First-principles data

formula, symmetry, system, method, remark, CBM effective mass [m0], experiment
rhombohedral AgYS2, R3m, -, TASK, -, 0.59, -
monoclinic MgHg2S3, Cm, -, GGA-PBEsol, doubtful: it relaxed to a cell whose proportions differ from the given one's by over 8%, 0.06, -
α-cristobalite SiO2, P41212, +2.25% shear strain between [001] and [100], mBEEF, -, 0.56, "SiO2 (amorphous): electron mass = 0.5 m_e (film, tunnelling effective mass, thermally grown thin oxide, Fowler-Nordheim tunnelling)"
monoclinic Na5AgAs2S8, Pm, +1.5% strain applied along the [010] axis, GGA-PBEsol, -, 0.38, -
AlGa3TeSeS2, P1, P1 order with 50% unlike pairs, DFT-LDA, doubtful, 0.21, -
cyclododecasulfur (elemental sulfur), -, P = 1.5 GPa, rev-vdW-DF2, -, 0.50, -
triclinic CaPb2O5, P-1, -, HSE, -, 0.30, -
tetragonal XeF4 (xenon(IV) fluoride), I4/m, -, r2SCAN+D3(BJ), -, 2.04, -
triclinic Cs4SrCaMg2Bi4, P1, -, GGA-PBEsol, -, 0.12, -
tetragonal ordered Hf0.75Ti0.25O2, P-4m2, -, SCAN, -, 1.40, -
C6H2B2Cl2Se4, P-1, -2% biaxial strain in the (001) plane, r2SCAN+D3(BJ), -, 1.12, -
monoclinic In5GaSe6, Cm, -1% (001) biaxial strain, rev-vdW-DF2, -, 0.07, -
rhombohedral TiSn3S7Se, R3m, -, HSE, -, 0.49, -
CaLi4Sb2, R-3m, -, r²SCAN, -, 0.38, -
trigonal Ca3SeTe2, P-3m1, -, AM05, -, 0.36, -
gamma-gallium monoselenide, -, "ε = +1.5% along [11-20], all other strain components zero", HLE17, -, 0.18, "unstrained GaSe (phase not stated): electron mass = 1.6 m_e (along c, indirect-gap conduction band minimum)"
triclinic Co8P8Te5Se3, P1, -, HSE, -, 1.08, -
triclinic C5H6N2S5, P-1, -, PBEsol+D3, -, 1.34, -
monoclinic BeHgZnCdS4, Cm, -, HSE, -, 0.19, -
rhombohedral CsCrTe2, R3m, -, GGA-PBEsol, -, 0.33, -
C6F8O4, P-1, +1.5% uniaxial strain along [100], rVV10, doubtful, 5.66, -
CsNaTeSe, P3m1, -, GGA-PBEsol, -, 0.36, -
palmierite-type Ba3Nb2O8, -, -, optB88-vdW, -, 0.44, -
trigonal Ba2AlGaSn2H2, P3m1, -, r²SCAN, -, 0.08, -
RbHg2GaTe4, I222, -, vdW-DF-cx, -, 0.21, -
monoclinic FeNb2S6, Cm, -0.8% strain applied along the [010] axis, MS0, doubtful, 0.51, -
trigonal Sb4TeSe3I4, P3m1, -, r2SCAN+D3(BJ), -, 1.47, -
Li4HF3, Pm-3m, "+1.5% uniaxial strain along [111], other dimensions held", r²SCAN, doubtful: the differences between the cells may be largely numerical noise or rounding, 1.32, -
CClN, Pmmn, -, HLE17, doubtful, 1.14, -
tetragonal BaCrO4 (barium chromate(VI)), I41/a, -, GGA-PBEsol, -, 3.48, -
rhombohedral CsIO3 (caesium iodate), R3m, "(0001) biaxial strain, ε∥ = -2.4%, ε⊥ = 0", mBJ, -, 0.58, -
LiAlHf2O6, Pmm2, on the lattice of LiAlTi2O6, GGA-PBEsol, -, 0.50, -